DFT results

Ca2YNpN4 (P2/m); r2SCAN meta-GGA; hole mass (along b) 0.80 m_e; hole mass (at 13° from [101]) 7.9 m_e; hole mass (at 14° from [10−1]) 31 m_e
Na₃Al₂P₂O₈F₃ (Cmc2₁, #36); r2SCAN meta-GGA; hole mass (along c) 1.8 m_e; hole mass (along b) 1.9 m_e
Tl2DyBiSe4 (P2/m); r2SCAN+rVV10; hole mass (at 6° from the normal to the ab plane) 0.24 m_e; hole mass (at 6° from a) 0.50 m_e; hole mass (along b) 0.51 m_e
YBaF₆ (P-1, #2); r2SCAN meta-GGA; hole mass (along [101]) 7.0 m_e
C10H4Cl6N2 (C2/c); r2SCAN+rVV10; hole mass (along b) 0.98 m_e; hole mass (along c) 6.0 m_e
VTiNa₂O₅ (Cmc2₁, #36); r2SCAN+U; hole mass (along a) 3.3 m_e; hole mass (along b) 17 m_e
CuBeAsO4 (I-4); r2SCAN meta-GGA; hole mass (in the ab plane) 6.5 m_e; hole mass (along c) 13 m_e
CrScBi₂O₆ (P2₁/c, #14); r2SCAN+U; hole mass (along b) 1.4 m_e; hole mass (at 17° from the normal to the ab plane) 1.9 m_e; hole mass (at 17° from a) 2.5 m_e